Simulation summary

formula, case, method, remark, result
bare rutile SnO2(110), "ordered monolayer of the alcohol C10H5F17O (R-OH → RO* + H*, R = 1H,1H,2H,2H-perfluorodecyl, H* on a surface anion)", r²SCAN+rVV10 on rev-vdW-DF2 geometries, this kind of calculation missed its lab check; sensitive to the slab's thickness, "packing density with the lowest energy per molecule among 1.86, 2.33 and 3.11 1.86 molecules/nm²"
wet-chemical step in which aqueous OH⁻ breaks the Si-Br bond on post-halogen-etch silicon (modeled as the cluster Si(SiH3)3-Br), "extra explicit H2O: 4, etchant: 1 mol/L, pathway: direct, no adduct", r²SCAN-D4/SMD//B3LYP-D4, "this method missed its lab check; rough, as its top isn't a saddle", Gibbs free energy barrier at 25 °C (largest rise from the reactants or any preceding minimum) 32.2 kJ/mol; log10 of the Eyring rate constant per bond (s⁻¹) at 25 °C and 1 M etchant 7.2
polar orthorhombic (Pca21) Hf0.5Zr0.5O2 with Sr on 3.12% of the cation sites and compensating vacancies on 1.56% of the O sites, "(111) film at -2% biaxial strain, one quasi-random Zr16Hf15SrO63 cell, uniform polarization reversal with the polar and spacer layers swapping roles", DFT (r2SCAN), not checked against measurements, "polarization switching barrier 42.2 meV per formula unit; reaction energy of polarization switching, E_final − E_initial, without dopant rearrangement 28.3 meV per formula unit; ½ΔP on switching, c-axis component 49.3 μC/cm²"
amorphous Ga2O3, "O atom (neighbours Ga at 1.89 Å (which has 4 O), Ga at 1.93 Å (4 O), Ga at 1.98 Å (4 O); 2.02 Å from the defect) at an O vacancy (charge +2; the missing O was bonded to 3 Ga; nearest metals Ga at 2.3 Å, Ga at 2.3 Å, Ga at 2.5 Å, Ga at 3.1 Å and Ga at 3.1 Å), 1 eV broadening, energy scale calibrated to ZnO's measured peak", r²SCAN with a full core hole, not checked against measurements; a learned potential made the glass, "O K-edge absorption cross section at the 1st of 3 peaks 1.42 Mb; peak absorption cross section at the oxygen K edge (2nd peak out of 3) 1.09 Mb; O K-edge XAS peak height (absolute cross section, 3rd of 3 peaks) 0.40 Mb"
elementary step AlH(CH3)Cl* + * → AlH(CH3)* + Cl* on NiAl(100) with Al termination, -, harmonic transition-state theory on r²SCAN+rVV10//rev-vdW-DF2, the same calculation in rev-vdW-DF2 missed its lab check on barriers, "log10 k_fwd (s⁻¹) at 200 °C 10.8; log10 k_fwd (s⁻¹) at 300 °C 11.3; log10 k_fwd (s⁻¹) at 400 °C 11.6; common logarithm of the rate constant of the back reaction in s⁻¹ per site, at 300 °C and unit coverages 8.1; log10 of the reactive sticking probability at 300 °C 0.0"
H3PO4-mediated splitting of the Ti–O bond in the Ti(OH)3-OSi(OH)3 cluster model of titanium silicate in aqueous media, "pathway other than the lowest located, new ligand first coordinates at the metal center, 3 additional waters treated explicitly, 1 molar etchant", LC-ωPBE-D3(BJ)/SMD//B3LYP-D4, "this method missed its lab check; the metal has fewer neighbors than in many solids, so may react far more easily than its film; the metal may hold too few waters; ωB97M-V's barriers on metals are below measured ones; forms with a further bridge, which can be much lower, were left out", Gibbs free energy barrier at 25 °C (largest rise from the reactants or any preceding minimum) 47.3 kJ/mol
an extra Li atom in amorphous HfAl2O5, "charge +1, Fermi level at mid-gap, mean over cells' lowest sites", DFT (r2SCAN), not checked against measurements; a learned potential made the glass; the glass settled further in some cells, solution energy relative to bulk Li -2.40 eV; solution energy relative to a free Li atom -3.98 eV
the aqueous reaction SiF3(N(CH3)(SiH3)) + H2O → SiH3(NHCH3) + SiF3(OH), "undissociated molecules at 1 mol/L in pure water, no explicit solvent", LC-ωPBE-D3(BJ)/SMD//B3LYP-D4, checked against only a few measurements, Gibbs free energy of reaction at 25 °C -31.3 kJ/mol